the aqueous equilibrium [Au(CH2N5)(H2O)] + CH2N5⁻ ⇌ [Au(CH2N5)2]⁻ + H2O, ligand, in any protonation state: 5-aminotetrazolate | DLPNO-CCSD(T)/CBS//B3LYP-D4 plus ωB97M-V/SMD solvation with no outer waters (remark: the same calculation in ωB97M-V/SMD missed its lab check; the method's mean absolute error on like measurements is 9.5 log units) | log₁₀ K_bind (25 °C) 13.1
a-HfO2 with 6.7 F/nm², etch step *HfF5 + HF(g) → *HfF5-F + H (on 1 O) (HF splitting its H-F bond), at a site where one Hf atom starts bonded to F at 1.89, F at 2.06, F at 2.09, F at 2.15, F at 2.16, O at 1.96 Å, 1.19 nm² cell | r2SCAN+rVV10 (remark: not checked against measurements; an adsorbed atom ends beneath the surface; one patch of a glass that a learned potential made; one site of one small amorphous model; the surface is metastable, as it has a lower form) | reaction energy of the same dissociation from separated reactants to the lowest-energy product found (bonding may differ from the equation) -0.89 eV
a-InGaO (In:Ga = 3:1), O atom (neighbours In at 2.12 Å (which has 5 O), In at 2.21 Å (5 O), In at 2.21 Å (6 O), In at 2.23 Å (6 O); 2.67 Å from the defect) at an O vacancy (charge 0; the missing O was bonded to 4 In; nearest metals In at 1.8 Å, In at 2.0 Å, In at 2.4 Å, In at 2.6 Å and In at 3.3 Å), smeared by 1 eV, energy axis anchored to the peak position measured for ZnO | r2SCAN with a full core hole (remark: not checked against measurements; a learned potential made the glass; it may ionize in a larger cell) | σ_peak (O K-edge absorption, 1st of 2 peaks) 1.10 Mb | O K-edge absorption cross section at the 2nd of 2 peaks 0.88 Mb
4H-silicon carbide, Be_C center, 4H polytype, charge +1, spin 3/2, on the quasi-cubic site of C, about C3v symmetry, nucleus: Si with 4 C at 1.87 to 1.90 Å, 4.76 Å from the atom with the most spin, mean of 3 alike | r2SCAN on HSE06 geometries (remark: this charge is never the stable one) | Voronoi spin population of the atom 0.017 electrons
a-InGaO (In:Ga = 1:1), In atom (bonded to 6 O; 2.66 Å from the defect) at interstitial H (charge +1; as a hydroxyl; nearest metals In at 2.5 Å, In at 2.6 Å, In at 2.7 Å, Ga at 2.8 Å and Ga at 2.8 Å) | HSE06 on r2SCAN geometries (remark: such values missed their lab check, which had only other elements; a learned potential made the glass; includes a lasting rearrangement of the glass) | ¹¹⁵In C_Q -156 MHz
β-phase ZrF4(100) with a single added ZrF4 unit, reaction Zr* + F* + Hdmae(g) → Zr(dmae)* + HF(g) (dmae = 2-dimethylaminoethoxide) at the added Zr atom (originally bonded to 6 F), 1.54 nm² supercell | ωB97M-V//r2SCAN+rVV10 (remark: not checked against measurements) | ΔE_rxn for the ligand-uptake step -1.16 eV
initially bare α-Al2O3(1-102), after replacing 6.6 O per nm² by S, 1.22 nm² cell | r2SCAN+rVV10 (remark: a rebuilt layer, which a real surface needn't reach) | number of cleaved back bonds in the supercell 16
gas-phase ligand exchange Co(tmeda)Cl2 + Zn(C2H5)2 → Co(tmeda)(C2H5)Cl + Zn(C2H5)Cl, tmeda: tetramethylethylenediamine | ωB97M-V//ωB97X-D3(BJ) (remark: not checked against measurements) | reaction enthalpy ΔHr (298 K) 38.7 kJ mol⁻¹ | Gibbs free energy of reaction at 100 °C and 1 bar 39.2 kJ mol⁻¹ | Gibbs free energy of reaction at 200 °C and 1 bar 39.3 kJ mol⁻¹ | Gibbs free energy of reaction at 300 °C and 1 bar 39.4 kJ mol⁻¹ | Gibbs free energy of reaction at 400 °C and 1 bar 39.4 kJ mol⁻¹
Zn2SiO4 with an amorphous structure, reaction Si-O + NH3 → Si-NH2 + H-O of one molecule with one Si-O bond, search over bonds of this kind, lowest result | rev-vdW-DF2 on r2SCAN+rVV10 geometries (remark: the same calculation in r2SCAN+rVV10 missed its lab check on reaction energies; a learned potential made the glass; the search is unsure in glasses with a metal) | net reaction energy E_rxn (reference: molecule in vacuum and empty glass matrix, negative values favorable) -0.40 eV
a-InGaZnO4 obtained at a quenching rate of 3 K ps⁻¹, O atom (neighbours Ga at 1.90 Å (which has 4 O), Ga at 1.92 Å (4 O), Zn at 1.98 Å (4 O), In at 2.39 Å (6 O)), defect-free, melt-quenched sample 8, broadened by 1 eV, energy scale aligned to the experimental peak of ZnO | r2SCAN with a full core hole (remark: not checked against measurements; a learned potential made the glass) | σ_peak (O K-edge absorption, 1st of 2 peaks) 1.40 Mb | O K-edge absorption cross section at the 2nd of 2 peaks 1.02 Mb
p(2×2)-reconstructed Ge(100) slab (initially adsorbate-free, tilted dimers) with F added at a surface density of 12.5 nm⁻², recoil ejection of F from the surface, outward normal impulse on an outermost fluorine atom bound to 1 surface germanium atom, 1.28 nm² simulation cell at 0 K | PBEsol on r2SCAN geometries (remark: the same calculation in r2SCAN missed its lab check on differences between elements' cohesive energies) | E_removal (neutral F to infinite separation, unrelaxed) 5.21 eV
the reaction HCO* → CO* + H* on Al-terminated NiAl(100) | optB88-vdW//rev-vdW-DF2 (remark: not checked against measurements) | ΔE_rxn (species adsorbed separately) 0.57 eV
a-InZnO (In:Zn = 1:3), O atom (bonded to 2 In and 2 Zn; 2.68 Å from the defect) at an O vacancy holding one H (charge +1; as H on metal; the missing O was bonded to 1 In and 3 Zn; nearest metals Zn at 1.8 Å, In at 2.1 Å, Zn at 2.5 Å, Zn at 2.6 Å and Zn at 2.9 Å) | DFT-r2SCAN (remark: not checked against measurements; a learned potential made the glass; without the cell's charged background, about 0.2 eV higher per unit of positive charge; with the core hole its sign may differ) | initial-state O 1s core-level shift (CLS) from the mean O binding energy in the defect-free film 0.13 eV | initial-state O 1s core-level shift (CLS) from the same atom's binding energy in the pristine structure 0.28 eV
wurtzite gallium nitride (P63mc, #186), Zn_Ga-Zn_Ga associate, charge 0, spin 1, about Cs symmetry, nucleus: Ga with 4 N at 1.93 to 1.95 Å, 1.93 Å from the atom with the most spin | DD-PBE0 on HSE06 geometries (remark: probably depends on the cell's size; the sign means little, as η is near 1) | ⁶⁹Ga nuclear quadrupole coupling eQV_zz/h 3.29 MHz
glassy Ga2O3, Ga atom (with a share of the trapped electrons; neighbours O at 1.88 and 1.99 Å; H at 1.58 Å; nearest metal Ga at 2.40 Å; 1.0 Å from the defect) at an O vacancy with one H 2.3 Å away (charge -1; as H on metal; the missing O was bonded to 3 Ga; the metals nearest to the vacant site are Ga at 1.0 Å, Ga at 1.7 Å, Ga at 3.0 Å, Ga at 3.5 Å and Ga at 3.6 Å) | DFT-r2SCAN (remark: such values missed their lab check; a learned potential made the glass; metals trap two of the electrons; includes a lasting rearrangement of the glass; the sign means little, as η is near 1) | ⁷¹Ga quadrupole coupling constant (C_Q) 27.3 MHz | quadrupolar asymmetry 0.98
low-cristobalite SiO2 (101) facet terminated by single silanols at 4.9/nm², C atom (in C10H10O3Y; bonded to H, 2 C and Y; C-C 1.41 to 1.42 Å, C-Y 2.61 Å; one of 7 alike) of the adsorbed product of the step O-Y(C5H5)2* + O3 → O-Y(C5H5)(C5H5O3)* (earlier: YCp3 binds at O-H and loses Cp as CpH), at a coverage of 0.61/nm² | PBEsol ΔSCF on r2SCAN+rVV10 geometries (remark: not checked against measurements; the product may have lower forms) | core-level C 1s binding-energy shift (relative to C bonded to H, 2 C and Y in gaseous YCp3) -0.18 eV
amorphous In-Zn oxide (In:Zn = 2:1), In atom (bonded to 5 O; to 6 O without the defect; 2.93 Å from the defect) at an O vacancy (charge 0; the missing O was bonded to 3 In and 1 Zn; nearest metals In at 1.6 Å, Zn at 1.8 Å, In at 2.0 Å, In at 2.9 Å and In at 3.7 Å) | DFT-r2SCAN (remark: not checked against measurements; a learned potential made the glass; includes a lasting rearrangement of the glass; with the core hole its sign may differ) | initial-state In 1s core-level shift (CLS) from the mean In binding energy in the defect-free film 0.14 eV | initial-state In 1s core-level shift (CLS) from the same atom's binding energy in the pristine structure 0.05 eV
monoclinic ZrO2 (P21/c), Ca on Zr's site next to a vacancy of O, charge -1, spin 1/2, on the O site with 3 Zr at a mean 2.09 Å, about C1 symmetry, nucleus: Zr with 6 O at 2.05 to 2.27 Å, 3.48 Å from the atom with the most spin | r2SCAN on HSE06 geometries | Voronoi spin population of the atom 0.244 electrons
reaction CHCHCCHCH* + O* → CHCHCCHC* + OH* on the Ir(100) surface | RPBE//rev-vdW-DF2 (remark: not checked against measurements) | ΔE_rxn (species adsorbed separately) 0.42 eV
one Ti adatom on monolayer MoS2 stretched biaxially by 1.5% | rev-vdW-DF2 (remark: the same calculation in r2SCAN+rVV10 missed its lab check on barriers; the adatom is metastable, as it's lower once it enters or rearranges the surface; it may sink or react before it hops; assumes that the spin changes freely along the path; functionals disagree on its spin) | Ed (hopping, easiest direction) 0.683 eV
individual titanium atom adsorbed on the (110) surface of copper under an equibiaxial compressive strain of 3% | transition-state theory on r2SCAN+rVV10 (remark: not checked against measurements; the adatom is metastable, as it's lower once it enters or rearranges the surface) | hopping rate per path in the easiest direction at 25 °C 2.5e+09 s⁻¹ | hopping rate per path in the easiest direction at 100 °C 1e+10 s⁻¹ | hopping rate per path in the easiest direction at 250 °C 5e+10 s⁻¹ | hopping rate per path in the easiest direction at 400 °C 1.2e+11 s⁻¹
Cd-doped wurtzite ZnO with Cd on 25% of cation sites, (0001) epitaxial film, -1% biaxial strain, alloy modeled by one Zn36Cd12O48 SQS | r2SCAN+rVV10 | mean Cd bond length 2.170 Å
a-InGaO (In:Ga = 2:1), In atom (bonded to 4 O; 3.25 Å from the defect) at an O vacancy holding one H (charge -1; as H on metal; the missing O was bonded to 3 In and 1 Ga; nearest metals In at 1.9 Å, Ga at 2.1 Å, In at 2.1 Å, In at 2.6 Å and In at 3.3 Å) | HSE06 on r2SCAN geometries (remark: such values missed their lab check, which had only other elements; a learned potential made the glass; the structure isn't a minimum in HSE06; it may ionize in a larger cell; metals trap two of the electrons, and in HSE06 such forms are almost never as stable as charge +1) | ¹¹⁵In C_Q 118 MHz
the reaction CH3CHCCHCCHCH* → CH3CCCHCCHCH* + H* on Co/Si-terminated CoSi2(110) | RPBE//rev-vdW-DF2 | reaction barrier measured from the adsorbed reactant 1.36 eV
upper-layer-shifted SnSSe/ZrS2 bilayer, 5/12 of the long diagonal from AbC CaB, with SnSSe on top ordered Se-Sn-S from the bottom, commensurate cell strained to a common lattice, A/B/C lettering from the lowest plane up, upper case for anions, AbC AbC at a shift of 1/3 | r2SCAN+rVV10 (remark: not checked against measurements) | E_rel (reference: AbC AbC stacking) 8.98 meV per unit cell | van der Waals gap (distance between facing atomic planes) 3.159 Å | change in electrostatic potential from the bottom vacuum to the top vacuum -264.7 mV
beta-silicon nitride, C_Si-Ti_Si associate, charge -3, spin 1/2, about C1 symmetry, nucleus: C with 3 N at 1.43 to 1.51 Å and 1 Si at 1.88 Å, part of the defect, 3.12 Å from the atom with the most spin | r2SCAN on HSE06 geometries (remark: in a test radical the isotropic part was over 25% off the all-electron value) | A_iso(¹³C) 3.61 MHz | b(¹³C) (where A∥ = a + 2b) 0.57 MHz
silicon-I, Pt_Si-Sn_Si associate, charge +1, spin 1/2, about Cs symmetry, nucleus: Si with 4 Si at 2.35 Å, 3.76 Å from the atom with the most spin, mean of 2 alike | DD-PBE0 on HSE06 geometries | Voronoi spin population of the atom 0.028 electrons
dissociation of adsorbed cyclo[C(CH2CH3)CH(O)CHCHCH] into adsorbed EtCp and adsorbed O on the Rh(100) surface | optB88-vdW//rev-vdW-DF2 (remark: not checked against measurements) | ΔE_rxn (species adsorbed separately) -0.74 eV
reaction Si3H8* + I* → SiH3SiH2SiH2* + HI* on Si-terminated NbSi2(10-12) precovered with 5.2 I per nm², supercell area of 1.53 nm² | optB88-vdW//rev-vdW-DF2 (remark: the same calculation in rev-vdW-DF2 missed its lab check on clean surfaces' barriers; an adsorbed state may be short-lived; the barrier may be too high, as the path starts above the reactants' lowest state; the surface itself rearranges) | activation energy Ea (reference: reactants adsorbed separately) 2.00 eV
2H-aluminum nitride, O_N-Ti_Al associate, charge 0, spin 1, about Cs symmetry, nucleus: Al with 4 N at 1.84 to 1.90 Å, 3.16 Å from the atom with the most spin, mean of 2 alike | DFT-HSE06 (remark: the isotropic part lacks core polarization) | aluminum-27 A-tensor principal value closest to zero 10.9 MHz | intermediate-magnitude principal value of the ²⁷Al hyperfine tensor 11.3 MHz | largest-magnitude principal value of the ²⁷Al hyperfine tensor 13.8 MHz
vacancy-compensated Gd-doped Pca2₁ Hf0.75Zr0.25O2, Gd on 6.25% of cation sites and vacancies on 1.56% of O sites, zero stress, single Hf23Zr7Gd2O63 SQS, single domain, axis 1 ∥ long axis, axis 3 ∥ P (fluorite reference) | r2SCAN+rVV10 (remark: not checked against measurements) | stiffness tensor element c11 380 GPa | stiffness tensor element c22 387 GPa | stiffness tensor element c33 380 GPa | stiffness tensor element c23 126 GPa | stiffness tensor element c13 116 GPa | stiffness tensor element c12 150 GPa
an As vacancy near the interface of pseudomorphic In0.5Ga0.5P on GaAs(001), 2.1 Å into the GaAs from interface 1, at a site bonded to 4 Ga | DFT-r2SCAN (remark: one site in one model; one charge is only metastable; includes a wider rearrangement of the stack; the same calculation in HSE06 missed its lab check) | thermodynamic charge-state transition energy (-1/-2) from the valence band top of GaAs 0.86 eV